Simulation summary

r2SCAN+rVV10 run on gold (111) grown on magnesium chloride (0001) finished: shortest distance across = 3.27 Å, interface dipole = 0.626 eV
r2SCAN+rVV10 run on yttrium dodecaboride (100) grown on cubic carbon (100) finished: shortest distance across = 1.53 Å
r2SCAN+rVV10 run on dizirconium silicide (001) grown on potassium bromide (100) finished: shortest distance across = 3.02 Å, interface dipole = 2.97 eV
r2SCAN+rVV10 run on hexagonal yttrium disilicide (101̄0) grown on monoclinic zirconia (111) finished: shortest distance across = 1.71 Å, interface dipole = 0.774 eV
r2SCAN+rVV10 run on Pnma Co2Si(100) on Fm-3m MgS(100), fit 2 finished: shortest distance across = 2.22 Å, interface dipole = 0.628 eV
r2SCAN+rVV10 run on Pm-3m YbHg(110) on Pnnm RuSb2(110) finished: shortest distance across = 2.93 Å, interface dipole = -0.929 eV
r2SCAN+rVV10 run on Fm-3m TaN(100) on Fm-3m NaF(100), fit 2 finished: shortest distance across = 2.28 Å, interface dipole = 1.42 eV
r2SCAN+rVV10 run on P42/nmc HfO2(001) on Fd-3m C(100) finished: shortest distance across = 1.43 Å, interface dipole = -1.02 eV